Calculated properties

rev-vdW-DF2 predicts that the reaction Nb(CH3O)* + H* → Nb* + CH3OH* on Si-terminated NbSi2(10-12) (remark: a much lower path may exist) has a Nb-O distance in the transition state (breaking bond) of 3.52 Å, a O-H distance in the transition state (forming bond) of 1.36 Å, a magnitude of the transition state's imaginary frequency (rigid slab) of 1313 cm-1, a net Bader charge on the adsorbate in the transition state of 0.08 e and a zero-point correction to the forward barrier of -0.08 eV.